## ordered Na0.5Li1.5ZrSe3 (No. 5)
HSE06 results
remark: doubtful: it includes the strain energy of another functional's geometry
energy of mixing ΔE_mix (reference states: Na2ZrSe3 and Li2ZrSe3, both in space group C2/m): 8.078 meV/atom